DFT results

compound & space group & system & functional & surface energy σ [J/m^2] \\
\hline
MnRu3 & P63/mmc & (10-10) surface & r2SCAN & 2.69 \\
orthorhombic MgCu$_{2}$SiTeSe$_{3}$ (110) surface & Pmn2$_{1}$, No. 31 & - & r2SCAN & 0.25 \\